{"compound": "Y8Te3", "space_group": "C2/m, #12", "system": "+2% biaxial strain in the (100) plane", "method": "BEEF-vdW", "mean density of states in a window of roughly ±0.4 eV centred on E_F [states/eV per atom]": 1.132}
{"compound": "HgMg2S3", "space_group": "P3m1", "method": "LDA", "formation energy from the elements [eV atom⁻¹]": -1.10}
{"compound": "SrLiSeF", "space_group": "P4/nmm", "method": "r²SCAN", "V/N [Å³ per atom]": 19.0}
{"compound": "WMo2S4Se2", "space_group": "P3m1, #156", "method": "mBEEF", "remark": "doubtful: it includes the strain energy of another functional's geometry", "formation energy from the elements [eV atom⁻¹]": -0.70}
{"compound": "InAl2N2Sb", "space_group": "Cm, #8", "method": "mBEEF", "remark": "doubtful: it includes the strain energy of another functional's geometry", "formation energy from the elements [eV atom⁻¹]": -0.52}
{"compound": "Mn6C2O", "space_group": "P4_2/mnm, #136", "method": "HSE12", "mean density of states in a window of roughly ±0.4 eV centred on E_F [states/eV per atom]": 0.316, "spin polarization ratio near the Fermi energy [%]": -7.45, "largest single-site spin moment (m_max) [Bohr magnetons]": 3.551}
{"compound": "chalcopyrite CuGaS2", "space_group": "I-42d, #122", "system": "+1.5% uniaxial strain along [100]", "method": "PET-OMat-S (machine-learned potential)", "strain energy E_s [meV/atom]": 0.844, "uniaxial stress σ (positive in tension) [GPa]": 0.940}
{"compound": "Ag9Li", "space_group": "P4/m", "method": "MVS", "computed VBM–CBM gap [eV]": 0.00}